r²SCAN predicts that the PrNi2As2 (100) surface (P4/nmm) (nonmagnetic calculation) has a surface energy of 1.05 J/m².
r²SCAN gives the BaMn2P2 (001) surface (I4/mmm) a surface energy of 0.70 J/m².
r²SCAN gives a (201) slab of byströmite (magnesium antimonate) a surface energy of 1.57 J/m².
r²SCAN gives the Na2Mg2O3 (10-2) surface (P21/c) a surface energy of 0.80 J/m².
r²SCAN gives the ZnSiAsP (012) surface (I212121) a surface energy of 0.89 J/m².
r²SCAN predicts that the Mo2Be (100) surface (I4/mcm) has a surface energy of 3.11 J/m².
r²SCAN predicts that the RbNbS5 (101) surface (P21/c) has a surface energy of 0.17 J/m².
r²SCAN+rVV10 gives the ordered GeTe0.25S0.75 (1-10) surface (P-1) a surface energy of 0.31 J/m².
r²SCAN+U gives the (001) surface of CaMnSnO4 (Pmc21) (remark: may be polar) a surface energy of 1.23 J/m².
r²SCAN predicts that the Mn2Pd4AlSn (11-23) surface (R-3m) has a surface energy of 1.39 J/m².
r²SCAN predicts that the YZr3Ir2 (331) surface (Fd-3m) has a surface energy of 1.56 J/m².
r²SCAN gives the Th5Ge4S (100) surface (I4/m) a surface energy of 1.18 J/m².
r²SCAN predicts that the (110) surface of MgZr3N (Pm-3m) has a surface energy of 2.05 J/m².
r²SCAN gives the Ta2V3Ge (11-20) surface (P63/mmc) a surface energy of 2.47 J/m².
r²SCAN+rVV10 gives the (210) surface of Cs2NaAsBr6 (Fm-3m) a surface energy of 0.28 J/m².
r²SCAN+U predicts that the (211) surface of DyFeO3 (Pm-3m) (remark: perhaps lowered by a distortion) has a surface energy of 1.46 J/m².
r²SCAN gives the Hf2Ta2C3 (31-1) surface (C2/m) a surface energy of 2.14 J/m².
r²SCAN predicts that the MnGa2 (100) surface (P4/mmm) has a surface energy of 1.17 J/m².
r²SCAN+rVV10 gives the CaHf(AsO4)2 (20-1) surface (C2/m) a surface energy of 0.88 J/m².
r²SCAN+rVV10 gives the (100) surface of Zr2O(PO4)2 (Cmce) a surface energy of 0.73 J/m².
r²SCAN gives the (011) surface of Sr2MgGe2N2 (P21/m) a surface energy of 0.65 J/m².
r²SCAN predicts that the Rb5O2F (100) surface (Cmcm) has a surface energy of 0.15 J/m².
r²SCAN+rVV10 gives the NaZn4Sb3 (11-21) surface (P63/mmc) a surface energy of 0.53 J/m².
r²SCAN gives the (110) surface of Ba2CaTeO6 (Fm-3m) a surface energy of 1.24 J/m².
r²SCAN gives the Zn2SiS4 (103) surface (I-4) (remark: may be polar) a surface energy of 0.68 J/m².
r²SCAN predicts that the CoRu6Si (113) surface (P4/mmm) has a surface energy of 2.33 J/m².
r²SCAN predicts that the BaIn2O4 (10-10) surface (P63) (remark: perhaps lowered by a distortion) has a surface energy of 0.87 J/m².
r²SCAN+rVV10 predicts that the InAsSe (001) surface (Pnma) has a surface energy of 0.19 J/m².
r²SCAN+rVV10 gives the ordered Mg0.75Zn0.25O (010) surface (Pmn21) a surface energy of 1.46 J/m².
r²SCAN gives the Zr4Cu3 (100) surface (I4/mmm) a surface energy of 1.93 J/m².
r²SCAN gives the TiPt8 (411) surface (I4/mmm) a surface energy of 2.00 J/m².
r²SCAN predicts that the (110) surface of CdPbGeAsP (P1) has a surface energy of 0.45 J/m².